Simulation summary

Q: What does DFT (PBEsol) give for Pd3Se2(0001) (space group R32, No. 155) (7.8 Å film)?
A: The computed band gap is 0.00 eV.

Q: What does DFT (r2SCAN) give for the (0001) surface of HfPd3 (space group R-3m) (11.5 Å film)?
A: The computed band gap is 0.00 eV.

Q: What does HISS give for HfAs(001) (space group Cmcm, No. 63) (17.5 Å film)?
A: The computed band gap is 0.00 eV.

Q: What does DFT (LDA) give for CuPdSrGe2(100) (space group I-4m2, No. 119) (4.3 Å film)?
A: The computed band gap is 0.00 eV.

Q: What does DFT (r2SCAN) give for TlRbI2(10-10) (space group R-3m, No. 166) (4.3 Å film)?
A: The computed band gap is 2.11 eV.

Q: What does hybrid DFT (HSE06) give for AlIn2N2As(100) (space group Imm2, No. 44) (5.5 Å film)?
A: The computed band gap is 1.33 eV.

Task: estimate the HISS result for BiCaO3(010) (space group P2_1/c, No. 14) (6.0 Å film).
Answer: computed band gap 2.65 eV

Task: estimate the DFT (PBEsol) result for Fe2Mn(001) (space group Fmmm, No. 69) (11.9 Å film).
Answer: computed band gap 0.00 eV

Task: estimate the hybrid DFT (HSE06) result for PdCs2TeO6 (space group P-3m1, No. 164).
Answer: computed band gap 3.86 eV

Task: estimate the HSE12+SOC result for NiIrY2(100) (space group P2_1/m, No. 11) (10.4 Å film).
Answer: computed band gap 0.00 eV

Task: estimate the DFT (PBEsol) result for WP4(001) (space group C2/c, No. 15) (10.9 Å film).
Answer: computed band gap 0.00 eV

Task: estimate the r2SCAN-L result for InIr2Mg(110) (space group Fm-3m, No. 225) (11.1 Å film).
Answer: computed band gap 0.00 eV